Calculated properties

We ran r2SCAN+rVV10 with independent particles and HSE06's gap, at 589 nm on Ba3In2UO9 [P-3m1] and found that its refractive-index anisotropy Δn at 589 nm (when below the direct energy gap) is 0.022 and its refractive index at 589 nm (for photon energies below the direct gap) is 2.06.

We ran r²SCAN on AlMoB3 [Cmcm] and found that its cell volume per atom is 9.1 Å³ per atom.

When KCsAs3 [Fmmm] is calculated with r²SCAN, the cell volume per atom is 36.4 Å³ per atom.

We ran r²SCAN on PSCl [Ama2] and found that its electronic contribution to the dielectric constant from r2SCAN is 3.89.

When Ni2Mg2B3C2 [I4/mmm] is calculated with GGA-PBE, the cell volume per atom is 10.6 Å³ per atom.

When ThZrB4 [P6/mmm] is calculated with phonons alone in r2SCAN, at 300 K, the electron MFP at 300 K from r²SCAN is 42.7 nm.

We ran GGA-PBEsol on NbO2 [Pbcn] (wavelength: 633, thickness: 200) and found that its reflectivity difference ΔR between polarisations at λ = 633 nm is 26 points.

We ran HSE on AlHg2PSe2 [Cc] and found that its calculated direct gap E_g^dir is 1.27 eV and its density is 6.63 g/cm3.

We ran r²SCAN on RhAlSi [Pnma] and found that its ΔE_f is -0.64 eV atom⁻¹.

When PtGe2 [Pnnm] is calculated with r²SCAN, the density is 10.64 g/cm3, the ΔE vs. competing phases is 16 meV atom⁻¹, the atomisation energy per atom is 4.80 eV atom⁻¹ and the density of states at the Fermi level is 0.34 per eV per atom.

When ZrCuLiS3 [Cm] is calculated with r2SCAN, of the electrons alone, at long wavelengths, the refractive index anisotropy (Δn) is 0.189 and the optical index n is 2.985.

When GaTeCl [Pnnm] (gap: HSE06, wavelength: 589, thickness: 500) is calculated with r2SCAN+rVV10 with independent particles and HSE06's gap, at long wavelengths, the static refractive index in the independent-particle approximation is 2.43 and the Δn(ω→0) in the IPA is 0.264.